Simulation summary

When the Si primary knock-on atom (PKA) in Si in Fd$\bar{3}$m (E$_{PKA}$ = 24.8 eV, one run, T = 0 K, 144 atoms, CN = 4 (Si), initial velocity along [-1 0.03 0.54], 40° off the PKA→bonded neighbor vector, impact parameter b = 1.1 Å to Si 3.7 Å ahead) is calculated with r2SCAN molecular dynamics, the time of the highest potential energy is 96.3 fs, the distance of the struck atom from its site (at the highest potential energy) is 2.98 Å and the closest Si-Si approach in the cell is 1.67 Å.
When the O primary knock-on atom (PKA) in Al$_{2}$O$_{3}$ (corundum structure, PKA coordinated by 4 Al, 190-atom supercell at 0 K, recoil direction [1 -0.64 -0.36 -0.5], 54° from the direction to a bonded neighbor, impact parameter 0.7 Å with the O atom 2.6 Å ahead, single trajectory, PKA energy 32.6 eV) is calculated with r2SCAN molecular dynamics, the time of the highest potential energy is 60.0 fs, the distance of the struck atom from its site (at the highest potential energy) is 3.55 Å, the closest Al-Al approach in the cell is 2.47 Å, the closest Al-O approach in the cell is 1.53 Å and the closest O-O approach in the cell is 1.24 Å.
We ran r2SCAN molecular dynamics on the O primary knock-on atom (PKA) in SiO$_{2}$ (α-quartz form, 0 K, 180-atom system, one knock-on event transferring 22.6 eV in the [0.45 0.55 -1 -0.62] direction to an atom with 2 bonded Si neighbours, aimed 48° away from one, initial line of flight missing the O site 4.5 Å ahead by 0.6 Å) and found that its time of the highest potential energy is 63.7 fs, its distance of the struck atom from its site (at the highest potential energy) is 4.28 Å, its closest O-O approach in the cell is 1.42 Å, its closest O-Si approach in the cell is 1.33 Å and its closest Si-Si approach in the cell is 2.18 Å.
When the O primary knock-on atom (PKA) in Si$_{2}$N$_{2}$O (sinoite-type, a > b > c, coordinated by 2 Si, 200-atom cell, T = 0 K, initial velocity ~3° off [0$\bar{1}$0], 100° from a bond vector toward a neighbor, one run at a recoil energy of 13.1 eV) is calculated with r2SCAN molecular dynamics, the time of the highest potential energy is 35.7 fs, the distance of the struck atom from its site (at the highest potential energy) is 2.56 Å, the closest N-N approach in the cell is 2.55 Å, the closest N-O approach in the cell is 1.18 Å, the closest N-Si approach in the cell is 1.66 Å and the closest O-O approach in the cell is 2.26 Å.